CoPt2Ni8 (space group C2/m)
functional: SevenNet-0 (machine-learned potential)
remark: without LO-TO splitting
highest Γ-point phonon frequency: 265 cm-1

Nb3TiB2Sn2 (space group P3m1)
functional: GGA-PBEsol
remark: without LO-TO splitting
highest Γ-point phonon frequency: 650 cm-1

YAlCO (space group P63mc)
functional: GGA-PBEsol
remark: without LO-TO splitting
highest Γ-point phonon frequency: 773 cm-1

Zr3PdNi3Bi4 (space group Pm)
functional: PET-OMat-S (machine-learned potential)
remark: without LO-TO splitting
highest Γ-point phonon frequency: 193 cm-1

Y4Au3Sb (space group I4/mmm)
functional: PET-MAD-S 1.6 (machine-learned potential)
remark: without LO-TO splitting
highest Γ-point phonon frequency: 171 cm-1

Y2Hg2In (space group P4/mbm)
functional: PET-OMAD-S (machine-learned potential)
remark: without LO-TO splitting
highest Γ-point phonon frequency: 166 cm-1

B2 AgSc, -1% biaxial strain in the (001) plane
functional: PET-OMat-S (machine-learned potential)
remark: without LO-TO splitting
highest Γ-point phonon frequency: 162 cm-1

YNb2Al4 (space group I4/mmm)
functional: GGA-PBEsol
remark: without LO-TO splitting
highest Γ-point phonon frequency: 382 cm-1

YHfIr2 (space group P4/mmm)
functional: MACE-MPA-0 (machine-learned potential)
remark: without LO-TO splitting
highest Γ-point phonon frequency: 171 cm-1

C6F4S4 (space group P21/c)
functional: PET-MAD-S 1.6+D3(BJ) (machine-learned potential)
remark: without LO-TO splitting
highest Γ-point phonon frequency: 1713 cm-1

TiMn (space group P4/nmm)
functional: BEEF-vdW
remark: doubtful: it relaxed to a cell whose proportions differ from the given one's by over 8%; without LO-TO splitting
highest Γ-point phonon frequency: 296 cm-1

UH2O4 (space group Cmce), +2% biaxial strain in the (100) plane
functional: GGA-PBEsol
remark: without LO-TO splitting
highest Γ-point phonon frequency: 3294 cm-1

aluminum orthoarsenate (space group C2221)
functional: SevenNet-l3i5+D3(BJ) (machine-learned potential)
remark: without LO-TO splitting
highest Γ-point phonon frequency: 952 cm-1

C10H6Cl2N2S2 (space group P-1), at 4 GPa
functional: r2SCAN+D3(BJ)
remark: without LO-TO splitting
highest Γ-point phonon frequency: 3274 cm-1

CuZnO2 (space group Pmmn)
functional: MACE-MPA-0 (machine-learned potential)
remark: without LO-TO splitting
highest Γ-point phonon frequency: 420 cm-1

MnRhIr6 (space group Fmmm)
functional: MACE-MPA-0 (machine-learned potential)
remark: without LO-TO splitting
highest Γ-point phonon frequency: 208 cm-1

Ta3Ru4Cu (space group Pmmm)
functional: MACE-MPA-0 (machine-learned potential)
remark: without LO-TO splitting
highest Γ-point phonon frequency: 226 cm-1

AgPt3Cu2Al3 (space group Pmm2)
functional: MACE-MPA-0 (machine-learned potential)
remark: without LO-TO splitting
highest Γ-point phonon frequency: 381 cm-1

Ni4FeGa5 (space group P4/mmm)
functional: PET-OMat-S (machine-learned potential)
remark: without LO-TO splitting
highest Γ-point phonon frequency: 241 cm-1

HfTiN2O (space group I4mm)
functional: GGA-PBEsol
remark: without LO-TO splitting
highest Γ-point phonon frequency: 808 cm-1

Pb3ZnSTe3 (space group R3m)
functional: PET-OMat-S (machine-learned potential)
remark: without LO-TO splitting
highest Γ-point phonon frequency: 284 cm-1

CdHgZn4Se6 (space group P3m1)
functional: MACE-MPA-0+D3(BJ) (machine-learned potential)
remark: without LO-TO splitting
highest Γ-point phonon frequency: 229 cm-1

half-Heusler NbIrGe (space group F-43m)
functional: GGA-PBEsol
remark: without LO-TO splitting
highest Γ-point phonon frequency: 222 cm-1

In2GaP3 (space group Immm)
functional: PET-MAD-S 1.6 (machine-learned potential)
remark: without LO-TO splitting
highest Γ-point phonon frequency: 276 cm-1

Mg4NiSTe4 (space group I-4)
functional: PET-OMat-S (machine-learned potential)
remark: without LO-TO splitting
highest Γ-point phonon frequency: 308 cm-1

Bi2SiN2O2 (space group P-3m1)
functional: GGA-PBEsol
remark: without LO-TO splitting
highest Γ-point phonon frequency: 1221 cm-1

FePd2Al3 (space group P4/mmm)
functional: MACE-MPA-0 (machine-learned potential)
remark: without LO-TO splitting
highest Γ-point phonon frequency: 334 cm-1

ordered In0.5Al0.5As (space group P3m1), -3% biaxial strain in the (11-20) plane
functional: r²SCAN
remark: without LO-TO splitting
highest Γ-point phonon frequency: 371 cm-1

Mg2InN (space group R-3m)
functional: PET-OMat-S (machine-learned potential)
remark: without LO-TO splitting
highest Γ-point phonon frequency: 474 cm-1

W3SnSe8 (space group P-6m2)
functional: GFN1-xTB (tight binding)
remark: doubtful: it relaxed to a cell whose proportions differ from the given one's by over 8%; without LO-TO splitting
highest Γ-point phonon frequency: 301 cm-1

InGa5Te3Se3 (space group Cm)
functional: PET-OMat-S+D3(BJ) (machine-learned potential)
remark: without LO-TO splitting
highest Γ-point phonon frequency: 281 cm-1

Eu2InBi5 (space group I4/mmm)
functional: GGA-PBEsol
remark: not the ground state; without LO-TO splitting
highest Γ-point phonon frequency: 106 cm-1